Computed values

1. NbRuNiAl (space group F-43m): DFT (r2SCAN) DOS within ~0.4 eV of EF 0.906 states/eV per atom
2. Sn2PtS4Se2 (space group Cm), sheet, 2 layers: HISS (remark: doubtful) VBM depth below vacuum 6.91 eV
3. dititanium carbide (space group I41/amd, no. 141), Pb_Ti, 1 in 16: hybrid DFT (HSE06) ΔE_sub 3.89 eV
4. CdZn7S8 (space group Pm), P substituting for S (site 6 of 8), 1 in 16: DFT (r2SCAN) lattice parameter a 6.627 angstrom, lattice constant b 3.845 angstrom, c 12.72 angstrom, mean dopant-site bond length (CN = 4) 2.356 angstrom, lattice volume change on a per-atom basis -0.009 %
5. intermetallic Ca2Pd6Sn (space group P-3m1, no. 164): DFT (PBEsol) second-order elastic constant C33 150.7 GPa, second-order elastic constant C44 12.95 GPa, Poisson's ratio (Voigt–Reuss–Hill average) 0.405, longitudinal wave speed cL in a polycrystal 4.133 km/s, vt (polycrystal) 1.652 km/s, θD from elastic constants 210.6 K
6. lithium aluminum gallium oxide (Li3AlGa2O6) (space group C2/m, no. 12): SevenNet-0 (machine-learned potential) compression modulus 125 GPa
7. Ga2Se2S3 (space group Cm, no. 8): DFT (r2SCAN) (remark: doubtful) hole effective mass mh* harmonically averaged over directions 1.001 m₀
8. In2Al5P4Sb3 (space group Cm), neutral P vacancy (site 2 of 4), 70-atom cell: r²SCAN+rVV10 theoretical max. energy gap near EF 0.696 eV, theoretical HOMO-LUMO gap 0.000 eV
9. KAg2 (space group P63/mmc), (10-10) surface, 5.0 Å film: hybrid DFT (HSE06) theoretical VBM–CBM gap 0.00 eV
10. palladium nickel fluoride (PdNiF6) (space group R-3, no. 148), (11-20) slab, 12.3 Å film: hybrid DFT (HSE06) surface energy σ 0.66 J m⁻²
11. Ag2Ga2SSe3 (space group C2), (100) surface, 10.9 Å film: DFT (r2SCAN) CBM depth below vacuum 4.60 eV
12. Mn9SiGe2 (space group P-3m1): PET-OMat-S (machine-learned potential) mean atomic volume 12.1 A^3/atom
13. intermetallic Sc3Ni2In4 (space group P-6, no. 174), Ga_In (11-fold site), 1 in 12: hybrid DFT (HSE06) ΔE_sub -0.34 eV
14. intermetallic Ba2IrGa (space group R3m, no. 160): HSE12s DOS within ~0.4 eV of EF 0.825 states/eV per atom
15. niobium germanide (Nb10Ge7) (space group P-31m, no. 162): DFT (r2SCAN) DOS within ~0.4 eV of EF 0.496 states/eV per atom
16. Ga3AlP2Sb2 (space group Pm): DFT (r2SCAN) theoretical max. energy gap near EF 0.250 eV, theoretical HOMO-LUMO gap 0.250 eV
17. rubidium chloride (space group R3m, no. 160), S_Cl (site 2 of 2), 1 in 14: hybrid DFT (HSE06) ΔE_sub 3.31 eV
18. intermetallic Zr8Au (space group I4/mmm, no. 139), (100) slab, 19.1 Å film: r²SCAN+SOC DOS within ~0.2 eV of EF 1.172 states/eV per atom
19. barium gold phosphide (Ba2AuP) (space group Fm-3m, no. 225), (110) slab, 16.5 Å film: r²SCAN+D3(BJ)-ATM+SOC VBM depth below vacuum 2.97 eV
20. palladium boride (Pd7B3) (space group P63mc, no. 186), P_B, 1 in 12: DFT (PBEsol) DOS within ~0.4 eV of EF 0.344 states/eV per atom
21. lithium calcium silver phosphide (Li2CaAg2P2) (space group R-3m, no. 166), (10-11) slab, 10.9 Å film: GAM theoretical minimum direct energy gap 0.439 eV
22. intermetallic Rh5Zn (space group P4/mmm, no. 123): HSE12s theoretical VBM–CBM gap 0.00 eV
23. MgSc5Pt4 (space group P4/mmm), neutral Mg-on-Sc antisite (site 1 of 3), 40-atom cell: DFT (PBEsol) DOS within ~0.4 eV of EF 0.694 states/eV per atom
24. HfCoGe2 (space group P4/nmm), (101) surface, 10.4 Å film: GAM E_vac − EF 4.50 eV